{"formula": "VTaZrSi6", "sg": "No. 3", "xc": "MS2", "remark": "doubtful: it includes the strain energy of another functional's geometry", "E_form [eV per atom]": -0.34}
{"formula": "ordered SnS0.5Se0.5", "sg": "No. 26", "case": "2D sheet, 1L", "xc": "PBE0@PBE", "ionisation energy [eV]": 5.02}
{"formula": "NiPdGe2", "sg": "No. 31", "case": "(100) face, 5.3 Å thin film", "xc": "GGA-PBE", "DOS within ~0.2 eV of EF [states/eV per atom]": 0.460}
{"formula": "CuNiCo", "sg": "No. 107", "case": "(110) face, 3.5 Å thin film", "xc": "GGA-PBEsol", "remark": "doubtful: it includes the strain energy of another functional's geometry", "E_surf [J/m²]": 2.68}
{"formula": "bismuth telluride (Bi2Te3)", "sg": "No. 166", "case": "2D sheet, 2 ML", "experiment": "Bi2Te3 (R-3m): ionisation energy = 5.3 eV (photoemission threshold)", "xc": "r²SCAN", "ionisation energy [eV]": 5.09}
{"formula": "1T-titanium diselenide", "xc": "r²SCAN", "DOS within ~0.2 eV of EF [states/eV per atom]": 0.242, "mean Fermi velocity ⟨vF⟩ [10⁵ m/s]": 3.956}
{"formula": "Cu2NI", "sg": "No. 119", "xc": "LDA", "lattice constant a [Å]": 3.534, "unit-cell parameter c [Å]": 11.91, "ρ_calc [g/cc]": 5.983, "mean NN distance [Å]": 2.003, "shortest nearest-neighbor distance [Å]": 1.812}
{"formula": "AlBN2", "sg": "No. 160", "xc": "rSCAN", "remark": "doubtful: it includes the strain energy of another functional's geometry", "E_form [eV per atom]": -1.15}